Simulation summary

Within r2SCAN+U+V (U and V by linear response), F4 Mn1 Pd1 [Pmn21, no. 31] (element: Pd) is found to have a band gap by r2SCAN+U+V of 3.69 eV.
Within r2SCAN+U+V (U and V by linear response), Co1 F6 Fe1 Li1 [P321, no. 150] (element: Co) is found to have a band gap by r2SCAN+U+V of 4.18 eV.
KCrO2 [R-3m] (element: Cr) was studied in r2SCAN+U+V (U and V by linear response), where its band gap by r2SCAN+U+V equals 5.31 eV.
CoWF6 [R-3] (element: W) was studied in r2SCAN+U+V (U and V by linear response), where its band gap by r2SCAN+U+V equals 2.17 eV.
Within r2SCAN+U+V (U and V by linear response), Cs1 F6 Mn2 [Imma, no. 74] (element: Mn) is found to have a band gap by r2SCAN+U+V of 1.79 eV.